First-principles data

When a free-standing (001) film of 6 cation layers cut from tetragonal (P42/nmc) ZrO2 (indexed on a 3.6 × 3.6 × 5.2 Å cell, with 4 H2O taken up on each face per 26 Å² cell) is calculated with one-shot HSE06 on r2SCAN+rVV10 orbitals and geometries (remark: the same calculation in r2SCAN+rVV10 missed its lab check; it may have no barrier to the lower form; only metastable), the surface energy (mean of both faces, relative to the crystal and free H2O at 0 K) is -0.47 J/m^2 and the reaction energy per H2O taken up by the bare film (negative if exothermic) is -0.704 eV.
We ran PBEsol on r2SCAN+rVV10 geometries on a free-standing HfO2 slab (parent phase: antipolar orthorhombic Pbca, orientation: (100), cation layers: 8) (indexed on a 10.0 × 5.2 × 5.0 Å cell, bare) (remark: not checked against measurements) and found that its surface energy (mean of both faces) is 1.95 J/m^2, its energy measured from that of the bulk P21/c monoclinic structure is 441.9 meV per cation, its energy of the parent bulk crystal relative to the bulk monoclinic (P21/c) phase is 42.3 meV per cation and its abs. face-to-face vacuum-level offset is 0.00 eV.
When a freestanding Hf0.5Zr0.5O2 membrane with (111) faces and 3 cation layers, derived from the polar oIII polymorph (Pca2_1) (polar axis c, Hf and Zr in alternate planes, 1×2 cell, with 1 × (O²⁻ added on the positive face and O²⁻ taken off on the negative face) per 91 Å² cell) is calculated with one-shot HSE06 on r2SCAN+rVV10 orbitals and geometries (remark: not checked against measurements), the surface energy (mean of both faces) is 1.21 J/m^2, the energy measured from that of the bulk P21/c monoclinic structure is 639.2 meV per cation, the energy of the parent bulk crystal relative to the bulk monoclinic (P21/c) phase is 66.1 meV per cation, the energy of the modified slab minus that of the bare slab, per pair of charges added to the faces is -0.265 eV and the change in ionization potential relative to the bare film (from the bulk VBM, averaged over both surfaces) is -0.13 eV.
We ran PBEsol on r2SCAN+rVV10 geometries on a free-standing (101) film of 7 cation layers cut from rutile (P42/mnm) TiO2 (bare) (remark: not checked against measurements) and found that its surface energy (mean of both faces) is 1.15 J/m^2 and its abs. face-to-face vacuum-level offset is 0.01 eV.
We ran optB88-vdW//rev-vdW-DF2 on the nickel monosilicide(102) surface [Pnma] (outer planes as cut: Si/Ni/Si/Si at depths of 0.0/0.1/0.3/0.4 Å, axes: 5.2 × 3.4 × 5.6 Å) (remark: not checked against measurements) and found that its surface energy (at mid-range chemical potentials) is 1.88 J/m^2.